First-principles data

When the reaction TiBr4(g) + 7/6 Al(CH3)3(g) → TiAl(s) + 1/6 AlBr3(g) + 7/2 CH3Br(g) is calculated with CCSD(T) with measured sublimation enthalpies and rev-vdW-DF2's formation energy of the solid, the 298 K reaction enthalpy is 3.72 eV. When the gas-phase reaction Hf(OMe)4 + NH3 → Hf(NH2)(OMe)3 + MeOH is calculated with transition-state theory on ωB97M-V//PBE0-D3(BJ) (remark: not checked against measurements; the saddle lies below the separated products; the barrier from the reactants' complex may be much higher), the log10 of the pseudo-first-order rate coefficient (s⁻¹) at 200 °C under 100 Pa of the co-reactant is -1.3, the log10 of the pseudo-first-order rate coefficient (s⁻¹) at 300 °C under 100 Pa of the co-reactant is -0.5 and the log10 of the pseudo-first-order rate coefficient (s⁻¹) at 400 °C under 100 Pa of the co-reactant is 0.1. When substitutional Be on the B site in cubic boron phosphide (in the q = -1 charge state) is calculated with r2SCAN meta-GGA, the off-centre shift of beryllium relative to the lattice site is 0.00 angstrom. We ran HSE06 hybrid DFT on the complex formed by substitutional B on the Si site and a vacant C site in 4H-silicon carbide (ground-state structure at each charge state q) (remark: not checked against measurements) and found that its ΔE_f (q = -1, E_F = E_VBM) at a hydrostatic volume change ΔV/V_0 = -1.5% is -153 meV, its ΔE_f (q = -1, E_F = E_VBM) at a hydrostatic volume change ΔV/V_0 = +1.5% is 138 meV, its E_form(ε_biax = -2%) − E_form(ε_biax = 0), (001) plane, q = -1, E_F = E_V is -788 meV, its E_form(ε_biax = +2%) − E_form(ε_biax = 0), (001) plane, q = -1, E_F = E_V is 354 meV, its ΔE_form (-1% strain, uniaxial stress ∥ [100], q = -1, E_F at VBM, most stable orientation) is -325 meV and its ΔE_form (+1% strain, uniaxial stress ∥ [100], q = -1, E_F at VBM, most stable orientation) is -24 meV.